DFT results

At the HSE06 ΔSCF on r2SCAN+rVV10 geometries level, a Si atom (in Cl3H2HfO3Si; bonded to O and 3 Cl) of the adsorbed product of the step Hf-O-H* + SiCl4 → Hf-O-SiCl3* + HCl (earlier: HfCl4 binds at O-H and loses Cl as HCl, then H2O replaces the grafted group's Cl with OH, releasing HCl (three times)) on α-cristobalite SiO₂(101) slab with single (Q3) silanols at a coverage of 4.9 nm⁻² (0.61 nm⁻² coverage) (remark: its lab check passed, but had no case like this; the product may have lower forms) shows a Si 2p3/2 core-level binding energy (CLBE, from the surface's pre-adsorption vacuum level, aligned to one measured peak) of 108.99 eV and a Si 2p3/2 chemical shift referenced to the substrate's own Si 2p3/2 line of 0.30 eV. At the r²SCAN level, an O atom (bonded to 2 In, 1 Ga and 1 Zn; to 2 In and 1 Zn without the defect; 3.40 Å from the defect) at an O vacancy (charge +2; the missing O was bonded to 1 In, 1 Ga and 1 Zn; nearest metals Zn at 2.2 Å, Ga at 3.0 Å, Zn at 3.4 Å, In at 3.4 Å and Zn at 3.4 Å) in amorphous InGaZnO4 of low density (5.24 g/cm³) (remark: not checked against measurements; a learned potential made the glass; the structure isn't a minimum in HSE06; includes a lasting rearrangement of the glass; without the cell's charged background, about 0.2 eV higher per unit of positive charge; with the core hole its sign may differ) shows an initial-state contribution to the O 1s binding energy shift from the average over O atoms in the defect-free film of -0.06 eV and an O 1s BE shift (initial state only, same atom, defective minus pristine) of 0.79 eV. At the rev-vdW-DF2 level, hexafluoroacetylacetone (enol) adsorbed on bare Ru(0001) (not dissociated, surface concentration 0.99E14 cm-2) (remark: the same calculation in r2SCAN+rVV10 missed its lab check) shows a ΔE_ads (negative means binding) of -2.28 eV. According to r2SCAN on HSE06 geometries, interstitial Ge in diamond-cubic Ge (space group Fd-3m) (at the measured lattice, charge +1, spin 1/2, about Cs symmetry, nucleus: Ge with 4 Ge at 2.44 to 2.46 Å, 3.39 Å from the atom with the most spin, mean of 2 alike) (remark: this charge is never the stable one) has a ∫(ρ↑ − ρ↓) dV over the atom's Voronoi cell of 0.013 electrons.